First-principles data

r2SCAN+rVV10 gives HfZrO4 (P21/c) an enthalpy of formation of -3.77 eV atom⁻¹. DFT-PBEsol gives Ir3Ni2La (P6/mmm) a density of 14.48 g/cm^3, a ΔE vs. competing phases of -17 meV per atom and a N(EF) of 0.83 per eV per atom. DFT (r2SCAN) predicts that the (110) surface of Al2NiCo (Fm-3m) has a workfunction of 4.84 eV. DFT (r2SCAN) gives Ga4Cu3Ni8Ge4 (Amm2) an average volume per atom of 13.1 A^3/atom.